{"compound": "CoFeF6", "space_group": "P-1", "method": "r²SCAN+U", "net magnetic moment [μB/atom]": 0.04}
{"compound": "Zr3Fe4Ge4", "space_group": "I4/mmm", "method": "DFT-r2SCAN", "remark": "the magnetic order is undecided", "largest atomic moment [μB]": 2.76, "magnetisation [T]": 0.70, "size of the spin polarisation at Fermi level [%]": 7, "lead of parallel spins over the best other order [meV per magnetic atom]": 3}
{"compound": "Cs2PdH2", "space_group": "I4/mmm", "method": "DFT-HSE06", "theoretical least direct gap [eV]": 2.09}
{"compound": "Na4TeO5", "space_group": "P-1", "method": "DFT-HSE06", "theoretical band gap [eV]": 4.03}
{"compound": "Rb2Pb2O3", "space_group": "R-3m", "method": "r²SCAN+rVV10", "formation energy [eV/atom]": -1.40}
{"compound": "Yb6Ni3Al7O24", "space_group": "I-43d", "method": "DFT-r2SCAN", "density [g/cm³]": 6.91, "energy above competing phases [meV/atom]": 43, "cohesive energy [eV/atom]": 5.93}
{"compound": "CoS3", "space_group": "Pnnm", "method": "r²SCAN+rVV10", "density [g/cm³]": 4.20, "energy above competing phases [meV/atom]": 0, "cohesive energy [eV/atom]": 3.93}
{"compound": "NpRhIrGaSi", "space_group": "P4/nmm", "method": "DFT-r2SCAN", "net magnetic moment [μB/atom]": 0.00}
{"compound": "Li3Mn4Fe2Al3", "space_group": "P-3m1", "method": "DFT-r2SCAN", "density [g/cm³]": 4.35, "energy above competing phases [meV/atom]": 142, "cohesive energy [eV/atom]": 3.17, "states at Fermi level [per eV per atom]": 0.47}
{"compound": "Cs4Ti3F13", "space_group": "I-4m2", "method": "r²SCAN+U", "formation energy [eV/atom]": -3.46}
{"compound": "MgZr3Nb6", "space_group": "P4mm", "method": "DFT-r2SCAN", "volume [Å³/atom]": 20.1}
{"compound": "pyroxene-type BiGaO3", "method": "DFT-HSE06", "volume [Å³/atom]": 14.0}